Formula & Space group & System & Theory & Calculated gap between the highest occupied and lowest unoccupied levels [eV] & Total spin moment per cell [μ_B] & Maximum spin magnetic moment on a single atom [μ_B] \\
\hline
CuHgF5 & P-1 & Cd substituting for Hg, 1 in 4 & HSE06 & 2.142 & 0.000 & 1.208 \\